{"formula": "zirconium disulfide", "case": "sheet, two stacked monolayers, same orientation, sulfur above deeper-lying sulfur", "xc": "PBE+D3(BJ)", "ionization potential [eV]": 6.37}